DFT results

1. periclase (MgO), carbon substituting for oxygen, charge +1, spin 3/2, about Oh symmetry, nucleus: Mg with 5 O at 1.98 to 2.10 Å and 1 C at 2.25 Å, 2.25 Å from the atom with the most spin, mean of 6 alike: DD-PBE0 on HSE06 geometries ²⁵Mg NQCC 0.95 MHz, ∫(ρ↑ − ρ↓) dV over the atom's Voronoi cell 0.045 electrons